Computed values

- Na2PbUCl8 (space group P2/m): r2SCAN+U volume per atom 29.9 Å^3/atom
- Sr$_3$Au$_2$Zn$_9$ (space group Immm): DFT-r2SCAN Bader partial charge averaged over Sr sites 1.34 e, Bader partial charge averaged over Au sites -1.03 e, Bader partial charge averaged over Zn sites -0.22 e
- Sc$_5$Pd$_4$Ga (space group P4/mmm): DFT-r2SCAN Sc 3d partial density of states at the Fermi level per eV per Sc atom 0.70, Pd 4d partial density of states at the Fermi level per eV per Pd atom 0.20, Ga 4s partial density of states at the Fermi level per eV per Ga atom 0.026, Ga 4p partial density of states at the Fermi level per eV per Ga atom 0.24
- Y$_3$Pd$_5$ (space group P$\bar{6}$2m): DFT-r2SCAN Pd–Pd nearest-neighbor distance 2.77 Å, first-neighbor distance r(Y–Pd) 2.92 Å
- NaTlPb$_2$Cl$_8$ (space group P2/m): r2SCAN+rVV10 effective mass of holes in a direction inclined at 15° to [101] 0.50 m0, effective mass of holes in a direction inclined at 17° to [10$\bar{1}$] 2.0 m0, hole effective mass along b 3.0 m0
- Ba2Pd12As7 (space group P-3): DFT-r2SCAN first-neighbor distance r(Pd–As) 2.47 Å, first-neighbor distance r(Ba–As) 3.31 Å
- Rb$_2$MnTiS$_4$ (space group Fddd): r2SCAN+rVV10 average spin moment per Mn atom including induced moments 5 Bohr magnetons
- C$_8$H$_{20}$NiO$_4$P$_2$S$_4$ (space group P2$_1$/c): r2SCAN+rVV10 heat of formation -0.44 eV atom⁻¹
- CsRb$_2$LiBr$_4$ (space group Cmcm): r2SCAN+rVV10 energy offset between the first and second valence bands 0.00 eV
- Sr$_2$Ni$_3$PtGe$_4$ (space group P$\bar{4}$m2): DFT-r2SCAN V$_{zz}$ at the Sr nucleus 0.60 ×10²¹ V/m², quadrupole asymmetry parameter for strontium 0.99, unsigned quadrupole coupling constant (QCC) of Sr 4.42 MHz, highest Sr NQR frequency 0.674 MHz
- CrThO$_4$(IO$_3$)$_2$ (space group P2$_1$2$_1$2$_1$): DFT-HSE06 theoretical lowest direct bandgap 4.00 eV, theoretical E$_g$ (with SOC) 3.94 eV, theoretical lowest direct bandgap including spin-orbit interaction 4.00 eV
- NbCoIrGa (space group I$\bar{4}$m2): DFT-r2SCAN elastic modulus c$_{11}$ 297 GPa, elastic modulus c$_{12}$ 226 GPa, elastic modulus c$_{13}$ 186 GPa, elastic modulus c$_{33}$ 386 GPa, elastic modulus c$_{44}$ 86.6 GPa, elastic modulus c$_{66}$ 172 GPa
- CoIr (space group Pnma): DFT-r2SCAN (remark: metallic, and in good metals electrons carry most of the heat) K/G 2.16, longitudinal sound velocity v$_L$ 5.12 km s⁻¹, transverse wave speed c$_T$ 2.74 km s⁻¹, average sound velocity 3.06 km s⁻¹, characteristic Debye temperature Θ 392 K, amorphous limit of the lattice thermal conductivity 1.1 W/(m K)
- Mg$_5$VO$_6$ (space group C2/m): r2SCAN+U shear modulus 129 GPa, Young's modulus 309 GPa, ν 0.20, ρ$_{calc}$ 3.93 g/cm³, hydrostatic bulk modulus 170 GPa, universal anisotropy index A^U 0.02
- Mg2Pb (space group Fm-3m): DFT-r2SCAN energy offset between the first and second valence bands 0.00 eV
- FeP$_2$O$_7$ (space group Cc): DFT-HSE06 theoretical lowest direct bandgap 2.20 eV
- Mn5Rh6Zn (space group Immm): DFT-r2SCAN volume per atom 13.8 Å^3/atom
- InB$_3$O$_6$ (space group C2): DFT-r2SCAN number of 5s electrons per indium atom in filled states 0.6, occupied In 5s band center relative to the valence band maximum -4.89 eV, number of 5p electrons per indium atom in filled states 0.7, occupied In 5p band center relative to the valence band maximum -3.26 eV, number of 2p electrons per boron atom in filled states 1.1, occupied B 2p band center relative to the valence band maximum -4.78 eV
- Ba2BrCl3 (space group P-4m2): DFT-HSE06 theoretical lowest direct bandgap 6.45 eV, theoretical E$_g$ (with SOC) 6.31 eV
- SrSnSeS (space group Pmm2): r2SCAN+rVV10 shifted to the HSE06 gap refractive index extrapolated to infinite wavelength 3.40, optical dielectric constant 11.5, real part of the complex refractive index at 589 nm 3.61, long-wavelength Δn 0.872, birefringence Δn at 589 nm 1.397, direct optical absorption onset E$_{onset}$ at 1 μm⁻¹ 0.63 eV
- ZrAu4 (space group I4/m): DFT-r2SCAN Zr 4d partial density of states at the Fermi level per eV per Zr atom 0.69, Au 5d partial density of states at the Fermi level per eV per Au atom 0.071
- Ni$_2$PdCu$_3$ (space group R$\bar{3}$m): DFT-r2SCAN Ni 3d partial density of states at the Fermi level per eV per Ni atom 1.23, Pd 4d partial density of states at the Fermi level per eV per Pd atom 0.35, Cu 3d partial density of states at the Fermi level per eV per Cu atom 0.17
- CrPdAs (space group Pnma): DFT-r2SCAN net spin moment 1.05 μB/atom
- Ta2WZn (space group P4/mmm): DFT-r2SCAN small-sphere absorption in water over the 400–700 nm range 10 μm²/μm³, small-sphere absorption in water over the 700–1350 nm range 3.1 μm²/μm³